* CdTe, neutral Te-site vacancy, 32-atom host supercell: r2SCAN meta-GGA average outward displacement of the defect's nearest neighbors -0.124 Å, largest atomic shift in the host crystal 0.914 Å
* KIr4O8 [#87], neutral Ir-site vacancy, 26-atom host supercell: DFT (PBE) average outward displacement of the defect's nearest neighbors 0.178 Å, largest atomic shift in the host crystal 0.662 Å
* Hf8C5 [R-3m], neutral C vacancy (site 3 of 3), 26-atom cell: DFT (PBEsol) average outward displacement of the defect's nearest neighbors 0.052 Å, largest atomic shift in the host crystal 0.056 Å
* Ba2TiMnO6 [#225], neutral Ba-site vacancy, 30-atom host supercell: DFT (PBEsol) (remark: not the ground state) average outward displacement of the defect's nearest neighbors 0.024 Å, largest atomic shift in the host crystal 0.208 Å